Computed values

Formula; Space group; Theory; Remark; Energy of mixing ΔE_mix (reference states: PdSe2 and PdS2, both in space group P-3m1) [meV/atom]
Pd4Se7S; No. 156; DFT (LDA); doubtful: it includes the strain energy of another functional's geometry; 1.643